First-principles data

At the r²SCAN with the coupling to phonons level, CuPH (P4/nmm) shows an electronic specific heat coefficient γ calculated with r2SCAN of 2.38 mJ/(mol K²). At the r²SCAN with the coupling to phonons level, Ca2H2Br (No. 164) shows an electronic specific heat coefficient γ calculated with r2SCAN of 7.32 mJ/(mol K²). At the r²SCAN with the coupling to phonons level, Rb2Au3Te3 (No. 189) shows an electronic specific heat coefficient γ calculated with r2SCAN of 4.24 mJ/(mol K²). According to r²SCAN with the coupling to phonons, CuSn3As4 (No. 215) has an electronic specific heat coefficient γ calculated with r2SCAN of 10.47 mJ/(mol K²). At the r²SCAN with the coupling to phonons level, AuCu3-type ThSn3 shows an electronic specific heat coefficient γ calculated with r2SCAN of 11.93 mJ/(mol K²). According to r²SCAN with the coupling to phonons, PdH (palladium hydride) (No. 160) has an electronic specific heat coefficient γ calculated with r2SCAN of 2.36 mJ/(mol K²). At the r²SCAN with the coupling to phonons level, Ti3ON2 (Immm) shows an electronic specific heat coefficient γ calculated with r2SCAN of 12.32 mJ/(mol K²). At the r²SCAN with the coupling to phonons level, CuAl2-type CuIn2 shows an electronic specific heat coefficient γ calculated with r2SCAN of 3.66 mJ/(mol K²). According to r²SCAN with the coupling to phonons, Sr2Rh2Ir3B4 (No. 22) has an electronic specific heat coefficient γ calculated with r2SCAN of 20.28 mJ/(mol K²). According to r²SCAN with the coupling to phonons, Y3GaAlSi4 (P3m1) has an electronic specific heat coefficient γ calculated with r2SCAN of 16.35 mJ/(mol K²). At the r²SCAN with the coupling to phonons level, TiPtZn2 (No. 216) shows an electronic specific heat coefficient γ calculated with r2SCAN of 7.74 mJ/(mol K²). At the r²SCAN with the coupling to phonons level, Pt4Zn3Ge5 (No. 215) shows an electronic specific heat coefficient γ calculated with r2SCAN of 19.71 mJ/(mol K²). At the r²SCAN with the coupling to phonons level, SrMg6Cd2 (No. 123) shows an electronic specific heat coefficient γ calculated with r2SCAN of 12.12 mJ/(mol K²). At the r²SCAN with the coupling to phonons level, Cs2AgPbBr2Cl4 (No. 139) shows an electronic specific heat coefficient γ calculated with r2SCAN of 4.63 mJ/(mol K²). According to r²SCAN with the coupling to phonons, ThIrAl (P-62m) has an electronic specific heat coefficient γ calculated with r2SCAN of 4.97 mJ/(mol K²). At the r²SCAN with the coupling to phonons level, CaCuSi (No. 187) shows an electronic specific heat coefficient γ calculated with r2SCAN of 4.42 mJ/(mol K²).